Simulation summary

bare Ru(0001), surface Ru atom (bonded to 9 Ru, and to 2 C of the adsorbate; level with the adsorbate-free surface's top heavy atom) beside intact adsorbed benzotriazole, coverage 0.99 per nm² by RPBE ΔSCF on r2SCAN+rVV10 geometries (remark: its lab check passed, but had no case like this) → binding energy of the Ru 3d5/2 photoemission line (zero at the Fermi level, calibrated using one measured line) 279.70 eV, ΔBE(Ru 3d5/2) vs. the substrate peak -0.29 eV